Calculated properties

ωB97X-D3(BJ) gives gaseous Ta(SH)5⁺ (doublet, cation of: pentakis(sulfanyl)tantalum) a Hirshfeld charge q(Ta) of 0.49 e, a least positive Hirshfeld charge on one sulfanyl ligand of 0.07 e, a most positive Hirshfeld charge on one sulfanyl ligand of 0.18 e, a Hirshfeld spin population on the Ta atom of 0.03, a lowest Hirshfeld spin population on one sulfanyl ligand of 0.00 and a highest Hirshfeld spin population on one sulfanyl ligand of 0.55. DD-r2SCAN predicts that the Re_Si defect in β-Si₃N₄ (No. 176) (overall spin moment 1 μB when the defect charge is 0, 0 μB when it is -1) has a (-1/0) acceptor level above the valence band of 4.06 eV and a (-1/0) acceptor level below the conduction band of 2.89 eV. transition-state theory on r2SCAN+rVV10 gives the reaction Hf(NMe2)4 → HfC6H18N3* + C2H6N* (Hf(NMe2)4 = tetrakis(dimethylamido)hafnium) on (110)-oriented Mo with a (2×1) superstructure of O in threefold hollows (one O per two surface Mo atoms) (10 Pa gas pressure, 1.12 nm² cell) (remark: this method missed its lab check on sticking probabilities; no saddle was found; the adsorbed molecule has a nearly broken bond; the product can fall back, so it assumes a further step that takes 1 s) a log10 of the site-normalized net reaction rate in s⁻¹ at 150 °C, with competing channels neglected of 4.1, a log10 of the site-normalized net reaction rate in s⁻¹ at 250 °C, with competing channels neglected of 4.1, a log10 of the site-normalized net reaction rate in s⁻¹ at 350 °C, with competing channels neglected of 4.0 and a log10 of the site-normalized net reaction rate in s⁻¹ at 450 °C, with competing channels neglected of 3.0. CCSD(T)//ωB97X-D3(BJ) predicts that the gas-phase dissociation HfCl(NH2)2 → HfCl(NH2) + NH2 (remark: not checked against measurements; the spin-orbit correction may lower a closed shell slightly too much) has a BDE(0 K) of 4.30 eV. rev-vdW-DF2 predicts that CH3C(CH3)C(CH3)CH3 adsorbed on Ru(0001) has a change in zero-point energy upon adsorption of -0.06 eV, a q_ads (Bader) of -0.15 e, a ΔΦ upon adsorption (1 adsorbate per 1.02 nm²) of -1.24 eV and an upper end of the adsorbate's harmonic vibrational spectrum of 3029 1/cm. r2SCAN-D4//PBE0-D3(BJ) gives the gas-phase reaction CH3C(CH2)NCCH2 → CH3CCH2 + CH2CN (remark: not checked against measurements) a reaction enthalpy ΔrH at T = 298 K of 257.2 kJ mol⁻¹. a collision-limit estimate on ωB97M(2)//PBE0-D3(BJ) with Lindemann falloff predicts that the gas-phase reaction ZrCp2Cl2 → ZrCp2Cl + Cl (remark: not checked against measurements) has a common logarithm of an upper bound to k in s⁻¹ at 300 °C, N₂ bath gas at 100 Pa of -21.7. RPBE on rescaled r2SCAN geometries gives an unsupported (111) film with a thickness of 3.01 nm, made of RhAl (No. 221) (35 atomic layers, Al-terminated on both sides, T = 300 K, transport along [101̄]) (remark: not checked against measurements) a width-normalised ballistic conductance for a chemical potential shift of -0.2 eV of 14.7 G₀/nm, a width-normalised ballistic conductance for a chemical potential shift of -0.1 eV of 16.0 G₀/nm, a width-normalised ballistic conductance for a chemical potential shift of +0.1 eV of 14.7 G₀/nm and a width-normalised ballistic conductance for a chemical potential shift of +0.2 eV of 16.2 G₀/nm. ωB97M-V//ωB97X-D3(BJ) predicts that gaseous Ta(OMe)⁺ (cation of: methoxotantalum) (remark: a ground state's spin is unsure) has a 2S+1 (ground state) of 4. scalar-relativistic r2SCAN predicts that an isolated Be⁰–O⁰ atom pair (lowest electronic state found, interaction energy divided by the bare nuclear Coulomb repulsion) (remark: not checked against measurements) has a screening function at an interatomic distance of 0.6 Å of 0.0810, a screening function at an interatomic distance of 0.7 Å of 0.0533, a screening function at an interatomic distance of 0.8 Å of 0.0302, a screening function at an interatomic distance of 0.9 Å of 0.0128, a screening function at an interatomic distance of 1 Å of 0.000850 and a screening function at an interatomic distance of 1.1 Å of -0.00688. r2SCAN with semicore states predicts that an In atom (bonded to 6 O at 2.10 to 2.38 Å) in amorphous In-Ga-Zn-O (In:Ga:Zn = 2:1:1) (defect-free, melt-quenched sample 7) (remark: such values missed their lab check, which had only other elements; a learned potential made the glass) has a ¹¹⁵In quadrupole coupling C_Q (eQV_zz/h) of -252 MHz. DFT-PBEsol predicts that Ge replacing Cu at the Σ5 [001](210) symmetrical tilt boundary of fcc Cu (Ge boundary coverage Γ = 1/(0.14 nm²), extension normal to the boundary at 0 K with the in-plane lattice clamped, bicrystal with 30 sites, least width 3.6 Å and 12 Å between adjacent boundaries) (remark: not checked against measurements; the boundary with Ge rearranged before its highest stress) has a relative difference in ideal tensile strength (segregated minus clean boundary) of -21.6 %. ωB97M-V//ωB97X-D3(BJ) gives gaseous SiH3SiH (name: silylsilylene) a Si 3p component of the MO hosting the attached electron after geometry relaxation of the anion of 92 %, a H 1s component of the MO hosting the attached electron after geometry relaxation of the anion of 6 % and a r.m.s. radius of the attached electron's orbital in the geometry-optimised anion of 2.0 angstrom. PBE0-D3(BJ) on r2SCAN+rVV10 geometries gives one Xe atom in organosilicate glass (SiCOH) with CH3/Si = 1 (Si₂₂C₂₂O₃₃H₆₆ model) (one amorphous cell, at the diffusion path's bottleneck, nearest atom 1.92 Å from its center in the gas-free matrix, minimum penetrant–matrix distance Xe–H 2.77 Å) (remark: not checked against measurements; the glass is a bond-switching model) an energy barrier for permeation from the gas phase to the highest saddle point on the most favourable path through the glass of 0.92 eV and a diffusion barrier (highest point on the lowest-barrier path through the glass, relative to the lowest-energy site) of 1.07 eV. rev-vdW-DF2//r2SCAN+rVV10 predicts that GaMe2(OiPr) adsorbed on α-cristobalite SiO2(101) with 4.9 single silanols per nm² (non-dissociative adsorption, θ = 0.61 nm⁻²) (remark: the same calculation in r2SCAN+rVV10 missed its lab check; counts from the monomer, though the vapour can be largely dimers) has an adsorbate binding energy Eb (more negative = stronger binding) of -1.27 eV. PBEsol on r2SCAN+rVV10 geometries predicts that Ta in place of Ti at the 180° domain wall on (100) in tetragonal BaTiO3 (with a and b clamped to SrTiO3, charge +1, defect at (0.5, 0.5, 0.5) of the non-polar parent's cell, one defect per 65 Å² of wall, wall moving held flat) (remark: not checked against measurements) has a domain-wall motion barrier without the defect, for the same wall area of 0.307 eV. rev-vdW-DF2 predicts that the reaction Ti(C6H6)* → Ti* + C6H6* on Si-terminated C49-TiSi2(021) (axes a < c < b) (remark: this method puts whole depositions too far uphill) has a ΔEr (each adsorbed species calculated separately) of 1.69 eV. RPBE//rev-vdW-DF2 gives C2 adsorbed on the Ni/Si-terminated NiSi(111) surface (remark: the same calculation in rev-vdW-DF2 missed its lab check) an E_form using CH₄ gas and H₂ gas as references of 4.22 eV. PBE0-D3(BJ)//ωB97X-D3(BJ) gives the gas-phase reaction MoOF4 + Si(NH2)(OSiH3)3 → Mo(OSi(OSiH3)3)(NH2)F4 (second reactant: a molecular model of an amino group on oxide; surface modeled: silicon oxynitride) (remark: not checked against measurements) a ΔH‡(298 K) relative to separated reactants on the singlet surface of 82.3 kJ mol⁻¹. HSE06 ΔSCF on r2SCAN geometries predicts that an O atom (of a hydroxyl; neighbours Ga at 1.87 Å (which has 4 O), In at 2.21 Å (5 O); H at 0.978 Å; 0.98 Å from the defect) at interstitial H (charge -1; as a hydroxyl; nearest metals Ga at 2.5 Å, In at 2.7 Å, Ga at 3.2 Å, In at 3.2 Å and Ga at 3.5 Å) in amorphous In-Ga-Zn-O (In:Ga:Zn = 2:2:1) (remark: a learned potential made the glass; it may ionize in a larger cell; metals trap two of the electrons, and in HSE06 such forms are almost never as stable as charge +1; includes a lasting rearrangement of the glass; without the cell's charged background, about 0.2 eV higher per unit of positive charge) has a ΔEB(O 1s) with respect to the pristine-film O average of 1.62 eV. DFT (r2SCAN) predicts that an O atom (bonded to 4 In; 3.36 Å from the defect) at an O vacancy holding one H (charge -1; as H on metal; the missing O was bonded to 3 In and 1 Zn; nearest metals Ga at 1.7 Å, In at 1.7 Å, In at 2.5 Å, In at 2.9 Å and Zn at 3.2 Å) in amorphous In-Ga-Zn-O (In:Ga:Zn = 4:1:1) (remark: not checked against measurements; a learned potential made the glass; metals trap two of the electrons, and in HSE06 such forms are almost never as stable as charge +1; without the cell's charged background, about 0.2 eV higher per unit of positive charge; with the core hole its sign may differ) has an O 1s binding energy shift in the initial-state approximation, relative to the O mean in the pristine film of -0.24 eV and an initial-state chemical shift of the O 1s XPS binding energy from the same atom's defect-free value of 0.00 eV. r2SCAN+rVV10 gives Y-doped polar orthorhombic Hf₀.₅Zr₀.₅O₂ (Pca2₁) with Y on 6.25% of cation sites and charge-compensating vacancies on 1.56% of O sites (biaxially strained (-3%) (001) film, one Hf₁₅Zr₁₅Y₂O₆₃ special quasi-random supercell, monodomain state, direction 1 the long axis and direction 3 the polar axis, with P measured from fluorite) (remark: not checked against measurements) a C11 of 459 GPa, a C22 of 387 GPa, a C33 of 426 GPa, a C23 of 156 GPa, a C13 of 152 GPa and a C12 of 219 GPa. binary-encounter-Bethe (BEB) theory on Hartree-Fock orbitals with an ωB97M-V threshold gives gaseous Cu(CNMe) (name: (methyl isocyanide)copper) (remark: not checked against measurements; Hartree-Fock's electronic state may differ from DFT's) a total ionisation cross section σ_ion for 8 eV electrons of 1.39 Å², a total ionisation cross section σ_ion for 10 eV electrons of 2.16 Å², a total ionisation cross section σ_ion for 12 eV electrons of 2.69 Å², a total ionisation cross section σ_ion for 15 eV electrons of 3.47 Å², a total ionisation cross section σ_ion for 20 eV electrons of 4.88 Å² and a total ionisation cross section σ_ion for 30 eV electrons of 7.13 Å². rev-vdW-DF2 gives a 5-layer stack of BN in Ab Ba Ac Cb Bc stacking (bottom-up stacking notation, uppercase anions) (remark: not checked against measurements) a lattice const. (fixed to the 1L value) of 2.509 angstrom, an Eb per interface of 21.23 meV/Å^2, an electrostatic potential jump from the vacuum below to the vacuum above of 284.2 mV and a perpendicular 2D polarization P⊥ (positive from bottom to top) of 2.516 pC/m.